First-principles data

Zr2PtNi (P21/m) by DFT (r2SCAN) -> density of states N(E) averaged over approximately EF ± 0.2 eV 0.509 states/eV per atom
TiMn2Fe5 (I4/mmm), at a pressure of 5 GPa by DFT (LDA) -> density of states N(E) averaged over approximately EF ± 0.2 eV 1.253 states/eV per atom, spin polarisation near the Fermi level -21.31 %, maximum spin magnetic moment on a single atom 0.728 μB
Ti2CoPd2Si4 (P-3m1) by DFT (LDA) -> density of states N(E) averaged over approximately EF ± 0.2 eV 0.580 states/eV per atom
Mn2NiAl3 (P4/mmm) by DFT (r2SCAN) -> density of states N(E) averaged over approximately EF ± 0.2 eV 0.436 states/eV per atom, spin polarisation near the Fermi level -12.73 %, maximum spin magnetic moment on a single atom 2.880 μB
Pd6S (R-3m) by mBEEF -> density of states N(E) averaged over approximately EF ± 0.2 eV 0.795 states/eV per atom
In4SnC2Se (P-6m2) by DFT (LDA) -> density of states N(E) averaged over approximately EF ± 0.2 eV 0.271 states/eV per atom
ordered Ge0.75Si0.25C (Pm) by hybrid DFT (HSE06) -> density of states N(E) averaged over approximately EF ± 0.2 eV 0.155 states/eV per atom
Fe5Ge (P-3m1) by LDA+SOC -> density of states N(E) averaged over approximately EF ± 0.2 eV 0.921 states/eV per atom, maximum spin magnetic moment on a single atom 2.375 μB, maximum magnitude of the site-projected orbital moment 0.060 μB